Simulation summary

Q: What does ωB97M-V/SMD//B3LYP-D4 give for the first intermediate in the aqueous cleavage of the In-O bond of In(OH)2(H2O)-OZn(OH)(H2O)2 (a cluster model of an oxide of In, Ga, Zn or Sn, such as IGZO or ITO) by HF2⁻ (3 further explicit waters, etchant at 1 mol/L, a path on which the metal first binds the new group; at this point: with the bond whole and a new group other than water on the metal)?
A: The Wiberg bond order (WBO) of the new indium–fluorine bond is 0.42.